Calculated properties

When the hop of a single Nb impurity into an adjacent Ru vacancy in Ru (elemental ruthenium) [P6₃/mmc] (migration path of 2.64 Å, initial-to-final site vector (0.33, 0.67, 0.5) in crystal coordinates) is calculated with LAK + a wind-force scattering model (remark: the same calculation in r2SCAN missed its lab check; its sign is often wrong in transition metals), the electron-wind coefficient K, the wind's effective charge times the resistivity (negative if pushed along the electron flow) (current along the jump) is 130 μΩ cm.